Calculated properties

Calculations on t-phase (P42/nmc) HfO2 with Mg dopants on 3.12% of cation sites and both compensating (1.56%) and uncompensated (3.12%) vacancies on the O sublattice (fully relaxed, single Hf31MgO61 SQS) with r2SCAN+rVV10 (remark: the tetragonal cell is distorted, and is tetragonal only on average; the cell is held, and may deform if free; the atoms moved further after the cell was relaxed, which leaves some stress) yield an average dynamical charge of Mg, Born (transverse) of 2.32 e, an average dynamical charge of Hf, Born (transverse) of 5.09 e and an average dynamical charge of O, Born (transverse) of -2.63 e.